When Sc4PtCu3 [R-3m] is calculated with r2SCAN, the B0 is 108 GPa.
When perovskite-type HoRh3B is calculated with r2SCAN, the modulus of rigidity (G) is 95.7 GPa, the Young modulus is 247 GPa, the Poisson ratio is 0.29, the density is 11.2 g/cc, the bulk modulus (K) is 199 GPa and the universal anisotropy factor AU is 0.35.
When Fr2SiAs2 [Ibam] is calculated with r2SCAN+rVV10, the Si 3p PDOS per atom integrated over occupied states is 2.5, the As 4s PDOS per atom integrated over occupied states is 1.7, the occupied As 4s band centre relative to the VBM is -10.11 eV, the As 4p PDOS per atom integrated over occupied states is 4.1 and the occupied As 4p band centre relative to the VBM is -2.15 eV.
We ran r2SCAN+rVV10 on Cs2AuNbS4 [Fddd] and found that its volume per atom is 31 A^3/atom.
We ran HSE06 on Mg3Nb2O8 [Cmce] and found that its computed minimum direct band gap is 6.19 eV and its computed Eg^SOC is 6.11 eV.
When CuFe2H2As2O10 [P-1] is calculated with r2SCAN+U, the electron effective mass me* at 4° to [011] is 6.3 m0, the electron effective mass me* at 23° to [01−1] is 11 m0 and the electron effective mass m* along a direction tilted 5° from the reciprocal axis a* is 39 m0.
We ran r2SCAN on Sr3Al2Si3 [Cmcm] and found that its volume per atom is 26 A^3/atom.
We ran r2SCAN+rVV10 on C19H12O2S2 [C2/c] and found that its energy spacing of the two uppermost valence bands is 0.00 eV.
When Al2Se2S [C2/m] is calculated with r2SCAN+rVV10, the mean Bader basin volume V_Bader of Al is 5.7 Å³, the mean Bader basin volume V_Bader of Se is 35.9 Å³ and the mean Bader basin volume V_Bader of S is 30.3 Å³.
When In6SnBi2 [C2/m] is calculated with r2SCAN+rVV10, the reflectivity for light of wavelength 450 nm is 77 %, the reflectivity for light of wavelength 550 nm is 81 %, the reflectivity for light of wavelength 633 nm is 81 % and the reflectivity for light of wavelength 650 nm is 81 %.
We ran r2SCAN on La3Rh2Zn2Si4 [Immm] and found that its imaginary part of the dielectric constant due to interband transitions at 3 eV is 13 and its imaginary part of the dielectric constant due to interband transitions at 5 eV is 8.8.
When Cs3Pb2CuCl9 [C2/m] is calculated with r2SCAN+U+rVV10, the unsigned on-site spin magnetic moment (Cu, w/ SOC) is 0.54 μB.
When Ca2Ta2O6F [Fd-3m] is calculated with r2SCAN, the E_f is -3.3 eV atom⁻¹.
When MgCoP2O7 [P2_1/c] is calculated with r2SCAN+U, the NN P–O separation is 1.50 angstrom, the NN Mg–O separation is 1.96 angstrom and the NN Co–O separation is 2.06 angstrom.
When Ca5Pt2In [I4/mcm] is calculated with r2SCAN, the mean Bader basin volume V_Bader of Ca is 16.3 Å³, the mean Bader basin volume V_Bader of Pt is 38.3 Å³ and the mean Bader basin volume V_Bader of In is 63.5 Å³.
We ran r2SCAN on Sc2Pt4GaAl [Amm2] and found that its average net Bader charge per Sc atom is 1.71 e, its average net Bader charge per Pt atom is -1.47 e, its average net Bader charge per Ga atom is 0.50 e and its average net Bader charge per Al atom is 1.96 e.
When Co5Pt [Cmmm] is calculated with r2SCAN, the (ρλ)_max (worst transport axis) is 8.60 ×10⁻¹⁶ Ω m² and the charge-current spin polarization Pj is 41 %.
When RbBi(SO4)2 [R-3] is calculated with r2SCAN, the mh* (ab plane) is 7.1 m0 and the c-axis hole effective mass is 6.8 m0.
When Y2ScAl2 [Immm] is calculated with r2SCAN, the density of electronic states at εF is 0.55 per eV per atom.
When Cr3Ir7 [C2/m] is calculated with r2SCAN, the E_f is -0.2 eV atom⁻¹.
We ran r2SCAN on NdCr2Si2 [I4/mmm] and found that its spectral position of the reflectivity minimum is 460 nm and its minimum reflectance of the dip is 44 %.
When Ba8NiAg2 [C2/m] is calculated with r2SCAN+rVV10, the mean Bader basin volume V_Bader of Ba is 52.0 Å³, the mean Bader basin volume V_Bader of Ni is 37.2 Å³ and the mean Bader basin volume V_Bader of Ag is 45.1 Å³.
We ran r2SCAN on RbCuCdO2 [P2/c] and found that its unsigned quadrupole coupling constant (QCC) of Cu is 53.0 MHz, its highest-frequency Cu NQR line is 26.6 MHz, its electric field gradient (EFG) Vzz at cadmium nuclei is -9.08 ×10²¹ V/m², its ηQ(Cd) is 0.12, its electric field gradient (EFG) Vzz at oxygen nuclei is -2.03 ×10²¹ V/m² and its ηQ(O) is 0.96.
We ran r2SCAN+rVV10 on K3Pm2DyS6 [C2/m] and found that its a-axis hole effective mass is 0.67 m0, its mh* along b is 0.67 m0 and its effective hole mass along the ab-plane normal is 3.5 m0.